We ran harmonic transition-state theory on RPBE//rev-vdW-DF2 on the reaction MoCl4* → MoCl3* + Cl* on Mo(321) precovered with 5.4 Al per nm² (1.11 nm² cell) (remark: may be too fast, as any rise to the separated fragments isn't counted) and found that its log10 of the reaction probability per collision from the gas (300 °C) is 0.0.